| Formula | Symmetry | Functional | Remark | Longitudinal sound velocity vl (polycrystalline) [km s⁻¹] | vt (polycrystal) [km s⁻¹] | Debye temperature from elastic constants [K] |
|---|---|---|---|---|---|---|
| SnPdYLi | F4̄3m | SevenNet-0 (machine-learned potential) | - | 4.082 | 1.826 | 229.5 |
| ordered SrScIn₀.₅Ga₀.₅ | Imma | PBEsol | - | 3.858 | 2.127 | 228.4 |
| ordered Ga₀.₂₅Al₀.₇₅As₀.₂₅P₀.₅Sb₀.₂₅ | Amm2 | MACE-MPA-0 (machine-learned potential) | - | 5.883 | 3.189 | 370.4 |
| Rh₆IrSc | Fm3̄m | PET-MAD-S 1.6 (machine-learned potential) | - | 5.738 | 3.240 | 443.6 |
| SnAlNaTe₂Se₂ | C2 | PBEsol | - | 2.534 | 1.333 | 139.7 |
| Al4P2AsSb | Pmm2 | HISS | - | 6.583 | 3.773 | 439.8 |
| RhPdCa₂ | Fm3̄m | PET-OMat-S (machine-learned potential) | - | 3.897 | 1.848 | 224.5 |
| FeScO₃ | Amm2 | PBEsol | not the ground state | 6.512 | 3.318 | 479.0 |
| CaSiF₆ | Fm3̄m | PET-MAD-S 1.6 (machine-learned potential) | - | 6.580 | 3.366 | 452.6 |
| CoPtSi | F4̄3m | MACE-MPA-0 (machine-learned potential) | - | 4.891 | 2.405 | 334.0 |
| Al₉NbTi₂ | P3̄m1 | BEEF-vdW | - | 7.424 | 4.322 | 569.4 |
| Cu₂PtPd₅ | I4/mmm | PBEsol | - | 4.820 | 2.311 | 321.9 |
| ordered In₀.₂Al₀.₈As₀.₂P₀.₂Sb₀.₆ | Cm | PBEsol | - | 4.820 | 2.673 | 296.6 |
| Be₆S₅O | P31m | PBEsol | - | 9.055 | 5.377 | 759.4 |
| ordered Ba₂Mg₀.₅Zn₁.₅Al | Cm | PBEsol | - | 3.269 | 1.818 | 194.8 |
| GaZn₂AgSr | Imm2 | PBEsol | - | 3.639 | 1.698 | 208.2 |
| Ga₂BAs₂Sb | Imm2 | PBEsol | - | 5.159 | 3.073 | 367.8 |
| Al₃CuTi₂ | Pm | PBEsol | doubtful: it relaxed to a cell whose proportions differ from the given one's by over 8% | 6.785 | 3.801 | 508.6 |
| AgY₂Ga | Fm3̄m | PET-OMAD-S (machine-learned potential) | - | 4.069 | 2.172 | 255.7 |
| HfAg₂BaSeS₃ | P1 | PBEsol | - | 3.002 | 1.393 | 160.3 |
| NiIrNb₆ | Pm3̄ | MACE-MPA-0 (machine-learned potential) | - | 5.628 | 2.895 | 376.2 |
| Pt₂MgYSb₂ | P4̄m2 | r²SCAN | - | 4.269 | 2.256 | 266.2 |
| pseudocubic Si₃P₄ | P4̄3m | MACE-MPA-0 (machine-learned potential) | - | 6.853 | 3.764 | 468.8 |
| Ca3SnGe2Te6 | P1 | PBEsol | - | 3.435 | 1.941 | 206.7 |
| ScZr3C | Pm-3m | PET-OMAD-S (machine-learned potential) | - | 5.757 | 3.171 | 393.0 |
| Cr₄MnNiSe₈ | F4̄3m | MACE-MPA-0 (machine-learned potential) | - | 4.414 | 2.186 | 267.0 |
| Al₄N₃P | Cm | LDA | - | 9.365 | 5.150 | 739.0 |
| AlGa₃BAs₅ | Imm2 | PBEsol | - | 5.360 | 3.106 | 373.3 |
| VZnGa2 | P4/mmm | PBEsol | - | 5.109 | 2.711 | 375.4 |
| AlCoIrSc | F4̄3m | PET-OMat-S (machine-learned potential) | - | 5.490 | 2.984 | 407.5 |
| Zr6GaSb | Pm-3 | PET-OMat-S (machine-learned potential) | - | 4.498 | 2.264 | 271.5 |
| Mg2Cu6C | Fm-3m | PET-MAD-S 1.6 (machine-learned potential) | - | 4.723 | 1.841 | 269.5 |